Computed values

Crystal	System	Functional	Remark	Result
β-Si3N4(0001) with 6.0 NH2 and 6.0 NH per nm²	reaction N-Hf(NH2)2(NEtMe)* + NH3 → N-Hf(NH2)3* + HNEtMe (co-reactant's ligand exchange; following N-H* + Hf(NEtMe)4 → N-Hf(NEtMe)3* + HNEtMe and then N-Hf(NEtMe)3* + NH3 → N-Hf(NH2)(NEtMe)2* + HNEtMe and then N-Hf(NH2)(NEtMe)2* + NH3 → N-Hf(NH2)2(NEtMe)* + HNEtMe; the grafted Hf is bonded to one NH and one NH2 of the surface), 1.50 nm² cell	HSE06-D3(BJ)//r2SCAN+rVV10	not checked against measurements	E_ads before reaction (negative = bound) -0.60 eV; overall reaction energy, from separated reactants to separated products 0.21 eV; reaction energy at the most stable site found, from separated reactants to separated products 0.16 eV; reaction energy to the adsorbed product state, referenced to the separated reactants, before desorption -0.15 eV; desorption energy of the gaseous product 0.36 eV
H-precovered 4H-SiC(0001) surface with bilayer steps, bare only where the reaction needs open sites	reaction H(g) + F* → HF(g) (abstraction by a radical) at a surface C atom at a step's edge, neighbouring C capped by H, 2.62 nm² simulation cell	RPBE//r2SCAN+rVV10	not checked against measurements	E_ads before reaction (negative = bound) 0.09 eV; overall reaction energy, from separated reactants to separated products -2.01 eV; reaction energy to the adsorbed product state, referenced to the separated reactants, before desorption -2.00 eV; desorption energy of the gaseous product -0.01 eV